{"formula": "triclinic BGGS (BaGa₂GeS₆)", "sg": "P1", "xc": "HSEsol", "heat of formation [eV/atom]": -1.08}
{"formula": "hexagonal RbVF₃", "sg": "P6₃/mmc", "xc": "HSE06 hybrid DFT", "heat of formation [eV/atom]": -3.07}
{"formula": "tetragonal Cs₂Ag₂TiTe₄", "sg": "P4₂/mcm", "xc": "DFT (PBE)", "heat of formation [eV/atom]": -0.75}
{"formula": "monoclinic TiGe₂O₆", "sg": "C2", "xc": "DFT (PBE)", "heat of formation [eV/atom]": -2.06}
{"formula": "tetragonal sodium ferrite (NaFeO₂)", "sg": "I-42d", "xc": "HSE06 hybrid DFT", "heat of formation [eV/atom]": -1.78, "lab value": "NaFeO2 (phase not stated): formation enthalpy = -706.1 kJ/mol (298.15 K)"}
{"formula": "hexagonal Ca₅Rh₉B₂Bi₂", "sg": "P-6m2", "xc": "r2SCAN meta-GGA", "heat of formation [eV/atom]": -0.60}
{"formula": "BaLaFe2O6", "sg": "P4/mmm", "xc": "r2SCAN meta-GGA", "heat of formation [eV/atom]": -2.51}
{"formula": "triclinic Y₃Mn₅Fe", "sg": "P1", "xc": "r2SCAN meta-GGA", "heat of formation [eV/atom]": -0.03}